Simulation summary

Formula	Space group	Theory	Remark	Formation energy [eV/atom]	lab value
Rb₅CuSe₃	P-62m, hexagonal	revPBE+D3(BJ)	doubtful: it includes the strain energy of another functional's geometry	-0.77	-
K₂LuAuI₆	Fm-3m, cubic	PBEsol	-	-1.19	-
AgSn	P-6m2	MACE-MPA-0 (machine-learned potential)	-	0.07	-
Pb₂BiVO₆	P4/mmm, tetragonal	r²SCAN	not the ground state; doubtful: it includes the strain energy of another functional's geometry	-1.55	-
chromium(III) arsenate	Cmcm, orthorhombic	PBE	not the ground state; doubtful: it includes the strain energy of another functional's geometry	-1.35	CrAsO4 (phase not stated): formation enthalpy -1062.1 kJ/mol (298.15 K)
sodium metaphosphate	R-3c, rhombohedral	PBE	-	-1.57	NaPO3 (phase not stated): formation enthalpy -288.6 kcal/mol (298 K)
GeSb2Se4	I-4m2	PBE	doubtful: it includes the strain energy of another functional's geometry	-0.16	-
MgHfP₂	R-3m, rhombohedral	PBE	-	-0.93	-